Computed values

r2SCAN+rVV10 run on ScAl(OH)₆ (space group R3̄) finished: E_form = -2.01 eV per atom
r2SCAN+rVV10 run on MnRh3S6 (space group P21) finished: E_form = -0.67 eV per atom